Computed values

When monoclinic ordered LuI1.25Cl1.75 (C2) is calculated with r2SCAN+rVV10, the theoretical density is 3.71 g/cm^3, the energy relative to the most stable decomposition products is 50 meV per atom and the cohesion energy is 4.29 eV/atom.
We ran PBE on cubic intermetallic Li7Al (Fm-3m) and found that its theoretical density is 0.87 g/cm^3, its energy relative to the most stable decomposition products is 22 meV per atom, its cohesion energy is 1.88 eV/atom and its total DOS at the Fermi energy is 0.47 per eV per atom.
We ran r2SCAN+rVV10 on rhombohedral MgGa2As2 (magnesium gallium arsenide) (R-3m) and found that its theoretical density is 4.97 g/cm^3, its energy relative to the most stable decomposition products is 74 meV per atom, its cohesion energy is 3.22 eV/atom and its total DOS at the Fermi energy is 0.064 per eV per atom.
We ran r2SCAN+U+rVV10 on trigonal MnTcI6 (manganese technetium iodide) (P-31m) and found that its theoretical density is 5.22 g/cm^3 and its energy relative to the most stable decomposition products is 18 meV per atom.
We ran r2SCAN+rVV10 on Cs2PbBr4Cl2 (I4/mmm) and found that its theoretical density is 4.67 g/cm^3 and its cohesion energy is 2.90 eV/atom.
When rhombohedral Li3V5O8 (lithium vanadium oxide) (R-3m) is calculated with r2SCAN+U, the theoretical density is 4.56 g/cm^3 and the energy relative to the most stable decomposition products is 1 meV per atom.
We ran r2SCAN on PbMg(TeO3)2 (P3m1) and found that its theoretical density is 5.23 g/cm^3, its energy relative to the most stable decomposition products is 98 meV per atom and its cohesion energy is 4.08 eV/atom.
We ran r2SCAN on hexagonal CsScSb2 (cesium scandium antimonide) (P-6m2) and found that its theoretical density is 4.57 g/cm^3 and its cohesion energy is 3.18 eV/atom.
When orthorhombic RbCuS (rubidium copper sulfide) (Pnma) is calculated with PBE, the theoretical density is 2.93 g/cm^3, the energy relative to the most stable decomposition products is 8 meV per atom and the cohesion energy is 3.21 eV/atom.
When tetragonal Li2PdF5 (lithium palladium fluoride) (I4/m) is calculated with r2SCAN, the theoretical density is 3.77 g/cm^3, the energy relative to the most stable decomposition products is 110 meV per atom and the cohesion energy is 3.69 eV/atom.
Measurements on PaF5 (tetragonal, I-42d) find a density of 6.28 g/cm³. When PaF5 (P4/n) is calculated with r2SCAN+rVV10, the theoretical density is 7.39 g/cm^3 and the cohesion energy is 5.89 eV/atom.
In the lab, Bi2TeSe2 (tetradymite structure, R-3m) shows a density of 7.94 g/cm³ (from X-ray cell). We ran r2SCAN+D4 on rhombohedral Bi2TeSe2 (R-3m) and found that its theoretical density is 7.47 g/cm^3 and its energy relative to the most stable decomposition products is 4 meV per atom.
When tetragonal CuZn2AlTe4 (copper zinc aluminum telluride) (I-42m) is calculated with r2SCAN, the theoretical density is 5.43 g/cm^3, the energy relative to the most stable decomposition products is 0 meV per atom and the cohesion energy is 2.94 eV/atom.
When orthorhombic CrU2N3 (chromium uranium nitride) (Immm) (ISPIN = 1) is calculated with r2SCAN, the theoretical density is 12.80 g/cm^3, the cohesion energy is 6.02 eV/atom and the total DOS at the Fermi energy is 1.522 per eV per atom.
When RbReO4 (I41/a) is measured, the density is 4.99 g/cm³ (H0_4). We ran r2SCAN+rVV10 on tetragonal RbReO4 (rubidium rhenium oxide) (I41/a) and found that its theoretical density is 5.15 g/cm^3 and its cohesion energy is 5.43 eV/atom.
We ran r2SCAN+U on monoclinic MnCrF6 (manganese chromium fluoride) (P21/c) and found that its theoretical density is 3.80 g/cm^3 and its energy relative to the most stable decomposition products is 3 meV per atom.
When orthorhombic Rb2TlPdCl5 (rubidium thallium palladium chloride) (Pmma) is calculated with r2SCAN, the theoretical density is 4.00 g/cm^3, the energy relative to the most stable decomposition products is 29 meV per atom and the cohesion energy is 3.08 eV/atom.
When tetragonal Tl5BrF4 (P4) is calculated with r2SCAN+rVV10, the theoretical density is 8.60 g/cm^3, the energy relative to the most stable decomposition products is 77 meV per atom and the cohesion energy is 3.30 eV/atom.
When tetragonal Pt5GeSi (P4/mmm) is calculated with r2SCAN, the theoretical density is 16.67 g/cm^3, the cohesion energy is 5.74 eV/atom and the total DOS at the Fermi energy is 0.12 per eV per atom.
We ran r2SCAN on orthorhombic LuIrGe (lutetium iridium germanide) (Pnma) and found that its theoretical density is 13.70 g/cm^3, its energy relative to the most stable decomposition products is -45 meV per atom, its cohesion energy is 6.13 eV/atom and its total DOS at the Fermi energy is 0.28 per eV per atom.
We ran r2SCAN on Zn4Sn3ON6 (I-4m2) and found that its theoretical density is 6.45 g/cm^3, its energy relative to the most stable decomposition products is 12 meV per atom and its cohesion energy is 3.67 eV/atom.
We ran r2SCAN+U on rhombohedral ZnCrF6 (zinc chromium fluoride) (R-3) and found that its theoretical density is 4.02 g/cm^3 and its energy relative to the most stable decomposition products is -42 meV per atom.
In the lab, CaBr2 (Pnnm) shows a density of 3.32 g/cm³ and a cohesive energy of 3.76 eV per atom (heats of formation). We ran PBE on CaCl2-type CaBr2 (Pnnm) and found that its theoretical density is 3.24 g/cm^3, its energy relative to the most stable decomposition products is 20 meV per atom and its cohesion energy is 3.60 eV/atom.
When monoclinic LiSr2NpO6 (lithium strontium neptunium oxide) (P21/c) is calculated with PBE, the theoretical density is 6.02 g/cm^3, the energy relative to the most stable decomposition products is -21 meV per atom and the cohesion energy is 5.60 eV/atom.